DFT results

When the (0 1 0) surface of monoclinic Be2HgZnS4 in No. 8 (slab thickness = 5.5 Å) is calculated with HSE06, the surface energy is 0.32 J/m².

When Ag replacing Zn (Ag_Zn) in rhombohedral Sc4Ru2ZnGa in No. 166 (substituted fraction x = 1/4) is calculated with HSE06, the density of states within about 0.4 eV of the Fermi level is 0.421 states/eV per atom.

When Zn replacing Cu (Zn_Cu) in tetragonal RbCu4Se3 in No. 123 (substituted fraction x = 1/16) is calculated with r²SCAN, the lattice constant a is 4.018 Å, the lattice constant c is 10.08 Å, the mean distance from the doped site to its 9 nearest neighbours is 2.796 Å and the change in volume per atom is 1.075 %.

When triclinic CoNi3Pt4 in No. 1 is calculated with HISS (remark: doubtful: it includes the strain energy of another functional's geometry), the energy of mixing from NiPt and CoPt in the C2/m structure is -16.17 meV/atom.

We ran TM on Ru substituting for In (site 1 of 2) in bixbyite In2O3 in Ia-3 (1 in 16) (remark: doubtful: it includes the strain energy of another functional's geometry) and found that its substitution energy is 2.90 eV.

When rhombohedral Sc2Ni3Sn2 in No. 160 is calculated with r²SCAN, the density of states within about 0.4 eV of the Fermi level is 0.646 states/eV per atom.

When the (0 1 0) surface of monoclinic YHOSe in No. 11 (slab thickness = 17.8 Å) is calculated with PBEsol, the surface energy is 0.71 J/m².

When tetragonal FePtCu2 in No. 119 is calculated with r²SCAN, the formation energy is -0.13 eV per atom.

When hexagonal strontium nickelate is calculated with HISS+SOC, the computed band gap is 3.87 eV.

We ran HSEsol+SOC on the (11-20) surface of rhombohedral LaYPS in No. 160 (slab thickness = 6.1 Å) and found that its density of states within about 0.2 eV of the Fermi level is 0.322 states/eV per atom.

We ran r²SCAN on Fr2NaFeCl6 in Fm-3m and found that its computed widest gap near the Fermi level is 1.675 eV and its computed gap between filled and empty levels is 1.675 eV.

When a neutral Nb-on-W antisite in Nb4WMo5 in P4/mmm (40-atom cell) is calculated with r2SCAN+SOC, the density of states within about 0.4 eV of the Fermi level is 0.597 states/eV per atom.

When P substituting for N (site 1 of 3) in a sheet of CuB2C8N8 (1 in 8) is calculated with PBEsol, the net spin moment of the cell is 1 μB and the largest spin moment on one atom is 0.679 μB.

We ran AM05 on a neutral S monovacancy (V_S) (next to 2 Mg and 2 Zn) in trigonal MgZn2S3 in No. 157 (36-atom supercell, referenced to the pure elements) (remark: doubtful: it includes the strain energy of another functional's geometry) and found that its formation energy is 3.60 eV.

We ran HSE06 on monoclinic Rb3Lu2ScPo6 in No. 12 and found that its formation energy is -1.26 eV per atom.

We ran SCAN+rVV10 on Bi substituting for Se in wurtzite ZnSe in P63mc (1 in 18) (remark: doubtful) and found that its net spin moment of the cell is 0.000 μB and its largest spin moment on one atom is 0.000 μB.

We ran PET-OMat-S (machine-learned potential) on the (11-20) surface of rhombohedral In2Ga3PSb4 in No. 160 (slab thickness = 6.5 Å) and found that its surface energy is 0.35 J/m².

When the (1 1 0) surface of monoclinic Ca3Zn2Si4 in No. 12 (slab thickness = 7.7 Å) is calculated with r2SCAN+D4, the density of states within about 0.2 eV of the Fermi level is 0.273 states/eV per atom.

We ran HSE06 on a neutral Ca vacancy (site 1 of 4) in Ca6RhPt in Amm2 (24-atom cell, from the pure elements) (remark: doubtful: it includes the strain energy of another functional's geometry) and found that its formation energy is 1.94 eV.

When tetragonal Zr4FeCu3 in No. 123 is calculated with r²SCAN, the density of states within about 0.4 eV of the Fermi level is 0.812 states/eV per atom, the spin polarisation near the Fermi level is -8.26 % and the largest spin moment on one atom is 1.851 μB.

We ran vdW-DF2 on the (11-20) surface of Rh2Co4Pt in R3m (6.5 Å film) and found that its computed band gap is 0.00 eV.

When P replacing O (P_O) in rock-salt baria in No. 225 (substituted fraction x = 1/16) is calculated with SevenNet-l3i5 (machine-learned potential), the substitution energy is 4.89 eV.

When tetragonal Ta3As in No. 82 is calculated with PET-MAD-S 1.6 (machine-learned potential) (remark: without LO-TO splitting), the highest zone-center phonon is 270 cm⁻¹.

We ran MGGAC on Nb replacing La (Nb_La) in anti-ThCr2Si2-type La2BiO2 (with 25% niobium) and found that its density of states within about 0.4 eV of the Fermi level is 0.393 states/eV per atom.

When monoclinic ZnCdHgO3 in No. 12 is calculated with HSE06, the electron effective mass is 0.25 electron masses.

When the (0 1 0) surface of orthorhombic IrPTe in No. 31 (slab thickness = 9.8 Å) is calculated with SOGGA, the work function is 4.75 eV.

When a neutral Ga interstitial (Ga_i) in triclinic MgAu8Ga2 in No. 2 (supercell of 33 atoms) is calculated with r2SCAN+SOC, the density of states within about 0.4 eV of the Fermi level is 0.270 states/eV per atom.

When the (010) surface of MgAu3Zn4 in C2/m (9.1 Å film) is calculated with r2SCAN+SOC, the work function is 4.21 eV.

We ran optB88-vdW on Cd replacing Ag (Cd_Ag) in tetragonal La2AgBi in No. 123 (substituted fraction x = 1/8) and found that its density of states within about 0.4 eV of the Fermi level is 0.835 states/eV per atom.

When a 2D sheet of monoclinic Bi2STeI2 in No. 6 (1 monolayer) is calculated with LDA (remark: doubtful), the electron affinity is 5.00 eV.

We ran DD-RSH-CAM on a neutral H interstitial in TlHgInCl6 in P312 (27-atom cell) and found that its computed gap between filled and empty levels is 2.369 eV, its net spin moment of the cell is 1 μB and its largest spin moment on one atom is 0.474 μB.

We ran PBEsol on monoclinic Sn3GeSi2 in No. 8 and found that its density of states within about 0.2 eV of the Fermi level is 0.067 states/eV per atom, its shear modulus (Hill average) is 34.51 GPa, its Young's modulus (Hill average) is 86.27 GPa, its Poisson's ratio (Hill average) is 0.250, its Vickers hardness (empirical estimate) is 5.211 GPa and its longitudinal speed of sound in a polycrystal is 4.584 km/s.